Computed values

formula, space group, case, functional, remark, result
Si-I, -, "complex formed by a substitutional germanium dopant and carbon at an interstitial site, charge +1, Cs symmetry, local vibrational mode: the highest of 2", DFT-r2SCAN, -, "Δω_harm (¹²C→¹³C at defect C) -25.9 cm⁻¹; Δω_harm (²⁸Si→³⁰Si, one Si at 1.77 Å from defect C) -4.9 cm⁻¹"
4H-SiC, -, "complex formed by antisite carbon on the silicon sublattice and antisite carbon on the silicon sublattice, 4H polytype, charge +2, C1 symmetry, local vibrational mode: the 4th highest of 4 found about its light atoms, mostly of atoms other than the defect's C and C, in a phonon gap", DFT-r2SCAN, "its lab check passed, but had no case like this; the structure may be metastable in r2SCAN; the structure changed as it relaxed; further local modes may be missing", ¹²C→¹³C isotope shift of the harmonic frequency for one C atom 1.84 Å from the defect's C -12.0 cm⁻¹
beta-Si3N4, -, "complex formed by a carbon atom occupying a nitrogen lattice site and a carbon atom occupying a silicon lattice site, charge -3, C1 symmetry, local vibrational mode: the highest of 2 found about its light atoms, mainly a stretch of C-C", DFT-r2SCAN, further local modes may be missing, harmonic isotopic shift Δν of the doubly labelled ¹³C₂ defect relative to the ¹²C₂ defect -56.2 cm⁻¹
wurtzite GaN, P63mc, "Ca on Ga's site next to interstitial H, charge 0, Cs symmetry, local vibrational mode: the 4th highest of 4, mostly of atoms other than the defect's H, in a phonon gap", DFT-r2SCAN, "its lab check passed, but had no case like this", H→D isotope shift of the defect's harmonic vibrational frequency -11.1 cm⁻¹; harmonic frequency ratio r = ω(H)/ω(D) for deuterium substitution of the defect's hydrogen 1.022; harmonic ¹⁴N → ¹⁵N isotope shift for an N atom 1.02 Å from the defect H atom -11.6 cm⁻¹
alpha-quartz SiO2, -, "complex formed by a carbon atom occupying a silicon lattice site and a tin atom occupying a silicon lattice site, charge 0, C1 symmetry, local vibrational mode: the 2nd highest of 5, in a phonon gap", DFT-r2SCAN, "its lab check passed, but had no case like this; the structure may be metastable in r2SCAN", Δω_harm (¹²C→¹³C at defect C) -17.2 cm⁻¹; ¹⁶O → ¹⁸O isotope shift of the harmonic frequency for a nearby O atom -29.9 cm⁻¹
α-Al2O3, R-3c, "Ga on Al's site next to interstitial H, charge +1, C1 symmetry, local vibrational mode: the 2nd highest of 3, a bend or wag of H across its bond to O", DFT-r2SCAN, -, H→D isotope shift of the defect's harmonic vibrational frequency -336.3 cm⁻¹; harmonic frequency ratio r = ω(H)/ω(D) for deuterium substitution of the defect's hydrogen 1.360
monoclinic HfO2, P21/c, "Y on Hf's site next to interstitial H, charge 0, C1 symmetry, local vibrational mode: the highest of 2, mainly a stretch of O-H", DFT-r2SCAN, -, H→D isotope shift of the defect's harmonic vibrational frequency -961.5 cm⁻¹; harmonic frequency ratio r = ω(H)/ω(D) for deuterium substitution of the defect's hydrogen 1.376; ¹⁶O → ¹⁸O isotope shift of the harmonic frequency for an O atom 0.98 Å from the defect H atom -10.9 cm⁻¹